DFT results

| crystal | symmetry | method | remark | result |
|---|---|---|---|---|
| radium telluride RaTe3 | P-421m | DFT-r2SCAN | doubtful | orientationally averaged effective hole mass (harmonic average) 0.980 m₀ |
| MgGaNO | Pca21 | DFT-HSE06 | - | computed band gap 3.45 eV |